First-principles data

| crystal | case | functional | remark | result |
|---|---|---|---|---|
| CaMgSi₂O₆ glass | reaction Si-O + HF → Si-F + H-O of one molecule with one Si-O bond, for one representative 1.65 Å Si–O bond, attacked Si coordinated by 4 O, leaving O by 2 Si, Si–O–Si angle 121° | PBE0-D3(BJ) on r2SCAN+rVV10 geometries | barely checked against measurements; a learned potential made the glass; other bonds change too; probably about 0.2 eV too low, to judge by coupled cluster on molecules; the search is unsure in glasses with a metal | transition-state energy (relative to the free gas and the empty glass) 1.06 eV |
| amorphous Si2N2O with 1.7 NH2, 3.4 OH and 3.4 NH per nm² | etch step (*NH)2(*O)SiF + HCl(g) → (*NH)(*O)SiClF + *NH2 (HCl breaking the Si-N back bond), at the Si that starts bonded to F at 1.59, O at 1.64, N at 1.69 and N at 1.71 Å, whose 1.71 Å bond breaks, 1.18 nm² cell | r2SCAN+rVV10 | this method missed its lab check on barriers; a higher saddle may lie on the way; its edge-sharing tetrahedra may be unusually reactive; one patch of a glass that a learned potential made; one site of one small amorphous model; the saddle covers only a later part of the step; the surface is metastable, as it has a lower form | transition-state energy (relative to the separated reactants) 0.13 eV |
| As₂Se₃ glass | reaction As-As + H2 → As-H + H-As of one molecule with one As-As bond, single 2.54 Å As–As bond, a low-TS choice, attacked As linked to 2 Se and 1 As, leaving As linked to 2 Se and 1 As at angles of 84° and 99° to the bond | r2SCAN+rVV10 | barely checked against measurements; a learned potential made the glass; other bonds change too; probably about 0.2 eV too low, to judge by coupled cluster on molecules; the gap nearly closes, so one determinant may be unreliable | transition-state energy (relative to the free gas and the empty glass) 1.86 eV; activation barrier (from the molecule's lowest state beside the bond) 1.89 eV |
| Hf₂Si₂O₅N₂ glass | reaction Si-O + H2 → Si-H + H-O of one molecule with one Si-O bond, at one 1.59 Å bond picked as typical, with the attacked Si bonded to 2 O and 2 N, and the leaving O to 1 Si and 1 Hf at an angle of 171° to the bond | r2SCAN on r2SCAN+rVV10 geometries | barely checked against measurements; a learned potential made the glass; other bonds change too; probably about 0.2 eV too low, to judge by coupled cluster on molecules; the search is unsure in glasses with a metal; the attacked bond doesn't fully break | transition-state energy (relative to the free gas and the empty glass) 2.52 eV; activation barrier (from the molecule's lowest state beside the bond) 2.69 eV |